First-principles data

We ran HSE06 on r2SCAN geometries on an In atom (bonded to 6 O; 3.55 Å from the defect) at interstitial H (charge -1; as a hydroxyl; nearest metals In at 2.6 Å, In at 2.6 Å, In at 2.7 Å, Ga at 2.8 Å and In at 2.8 Å) in a-InGaZnO (In:Ga:Zn = 2:2:1) (remark: such values missed their lab check, which had only other elements; a learned potential made the glass; it may ionize in a larger cell; metals trap two of the electrons, and in HSE06 such forms are almost never as stable as charge +1; the sign means little, as η is near 1) and found that its ¹¹⁵In NQCC (C_Q) is -166 MHz.

We ran B3LYP-D4/C-PCM on the first transition state in the aqueous oxidation of the Si-H bond of SiH(GeH3)2-H (a cluster model of SiGe) by H2O2 (3 further explicit waters, etchant at 1 mol/L, multistep oxidation; at this point: Si-O forms and 2 H transfers) and found that its length of the Si–H bond to the leaving group is 1.492 angstrom, its magnitude of the unstable-mode frequency is 501 cm⁻¹, its interatomic distance r(Si-O) for the developing bond is 1.950 angstrom and its angle of the bond being formed to the leaving-group bond is 88 deg.